## α-rubidium azide
HSE06, on r²SCAN+rVV10's cells results
HSE06 band gap change under 1% in-plane tensile strain: 25.5 meV